Simulation summary

- h-boron nitride, Al_{B}-B_{N}, at the measured lattice, charge +2, atom: B with 3 N at 1.53 to 1.67 Å and 1 Al at 2.11 Å, part of the defect: r2SCAN ΔSCF (remark: such values missed their lab check, which had only other elements) B 1s BE shift vs. pristine crystal 2.08 eV, initial-state contribution to the B 1s core-level shift relative to the perfect crystal 3.45 eV, ΔEB(B 1s) due to final-state effects (vs. the pristine host) -1.37 eV